First-principles data

hybrid DFT (HSE06) run on LaGaBi2 in P6/mmm, substitutional Ge on the Bi site (next to 4 Bi and 4 La), 1 out of 24 finished: electronic density of states near the Fermi level (within about 0.4 eV) = 0.254 states/eV per atom
hybrid DFT (HSE06) run on ZnVAlO4 in Imma, neutral Al-on-Zn antisite, 28-atom cell finished: electronic density of states near the Fermi level (within about 0.4 eV) = 0.057 states/eV per atom, spin polarization around the Fermi energy = 100 %, net magnetic moment of the simulation cell (spin only) = 9 μB, largest single-site spin moment (m_max) = 1.899 μB